- corundum-type Mg4Ta2O9 (P-3c1), at 12 GPa: HSE06 theoretical bandgap 6.00 eV
- Be3Hg2Se3Te2 (Cm, No. 8), -2% strain applied along the [010] axis: HSE06 theoretical bandgap 1.13 eV
- GaCoFeRu (P4/nmm, No. 129): HSE03 theoretical bandgap 0.00 eV
- CdCoSc3 (P6_3/mmc, No. 194): HSE06 theoretical bandgap 0.00 eV